Computed values

According to r²SCAN+SOC, MgCd2Hg2Se5 (R3m) has an E_form of -0.7 eV atom⁻¹.